DFT results

r²SCAN predicts that an extra Co atom in silicon-rich hydrogenated amorphous silicon nitride (SiN:H) with 13% H (charge -1, mean over cells' lowest sites) (remark: this method missed its lab check; the glass is a bond-switching model) has a nearest-neighbor distance of Co of 1.68 Å.
RPBE on r2SCAN geometries gives vacancy-assisted Sc migration in TiAl3 [I4/mmm] (on Al's site, paired with a vacancy of Al, rich limits set by the pure elements or spontaneous vacancies, ignoring other compounds) (remark: the same calculation in r2SCAN missed its lab check; an upper bound; diffusion in real samples may be far faster) a diffusion activation energy at the equilibrium vacancy concentration under Ti-rich conditions of 2.72 eV and a diffusion activation energy at the equilibrium vacancy concentration under Al-rich conditions of 3.24 eV.
r²SCAN predicts that Zr on Hf's site next to interstitial Cu in monoclinic HfO2 [P21/c] (charge -1) has a net atomic charge from Bader analysis for one O atom 1.7 Å from the center of the defect of -1.27 e, a net atomic charge from Bader analysis for one O atom 2.1 Å from the center of the defect of -1.29 e, an O Bader charge (mean of 2 atoms, 2.3 Å from defect centre) of -1.36 e, a net atomic charge from Bader analysis for one Hf atom 2.6 Å from the center of the defect of 2.47 e, a net atomic charge from Bader analysis for one Hf atom 2.8 Å from the center of the defect of 2.57 e and a net atomic charge from Bader analysis for one O atom 2.8 Å from the center of the defect of -1.29 e.
optB88-vdW//rev-vdW-DF2 gives Al(C2H5)2F/Ni2Al3(10-11) (Al-terminated) (remark: the same calculation in rev-vdW-DF2 missed its lab check on binding energies) a ΔG of adsorption at 200 °C and a pressure of 10 Pa, harmonic adsorbate model of -0.66 eV, a ΔG of adsorption at 300 °C and a pressure of 10 Pa, harmonic adsorbate model of -0.38 eV and a ΔG of adsorption at 400 °C and a pressure of 10 Pa, harmonic adsorbate model of -0.11 eV.
HSE gives the F-Be pair (F(i)–Be(Si)) in 4H-SiC (in its lowest form at each charge) (remark: not checked against measurements) a minimum principal component of the elastic dipole tensor for q = 0 (positive = expansive) of 5.2 eV, a second-largest principal component of the elastic dipole tensor for charge state 0 (positive if the defect expands the lattice) of 10.4 eV and a largest eigenvalue of the defect force-dipole tensor at charge 0 (positive when the defect expands the lattice) of 22.6 eV.
ωB97M-V/C-PCM//B3LYP-D4 predicts that Si–N bond cleavage in Si(OSiH3)(NH2)2-NHSiH3 (silicon oxynitride cluster model) by H2O in aqueous solution (3 further explicit waters, in pure water, an alternative to the lowest path found, associative path) (remark: this method missed its lab check; ωB97M-V's Si-N barriers are far below those from measured etch rates) has a largest free energy barrier at 25 °C measured from the reactants or any preceding minimum of 94.7 kJ/mol.
LDA + Landauer transport predicts that Mn on the Ni site at the (011) twin boundary in MnP-type NiSi (3.01 solute atoms per nm²) (remark: the same calculation in r2SCAN missed its lab check on pure metals' clean boundaries; the functionals differ widely on the added resistance; what a magnetic solute adds depends strongly on the functional; the functionals differ on the solute's moment; may not be converged; its magnetic state is unsure) has a spin-up specific resistance of 4.82 fΩ m² and a spin-down resistance-area product of 4.82 fΩ m².
r²SCAN gives an O atom (bonded to 2 In and 2 Ga; 3.53 Å from the defect) at an O vacancy (charge +2; the missing O was bonded to 1 In and 2 Ga; nearest metals Ga at 1.9 Å, In at 2.2 Å, Ga at 2.3 Å, Ga at 3.2 Å and Ga at 3.3 Å) in amorphous In-Ga oxide (In:Ga = 1:5) (remark: such values missed their lab check; a learned potential made the glass) a ¹⁷O quadrupolar coupling constant C_Q of 3.25 MHz and a quadrupole asymmetry parameter η of 0.53.